Simulation summary

a-Al₂O₃ slab with 7.2 surface OH per nm², PH3 adsorbed, 1.11 nm² cell
functional: r2SCAN+rVV10
remark: includes a surface proton's move; one patch of a glass that a learned potential made; the slab has a lower form
closest approach of the molecule's P to any surface Al atom: 2.64 Å
net Bader charge of the adsorbed molecule: 0.04 e